Calculated properties

Compound & Symmetry & Case & Method & Remark & Energy relative to the Pmm2 order with 17% unlike pairs [meV/atom] \\
\hline
TaMoN2 & Pmm2 & ordered Pmm2 structure with 50% unlike-atom pairs & HSE06 & doubtful: it includes the strain energy of another functional's geometry & -17.64 \\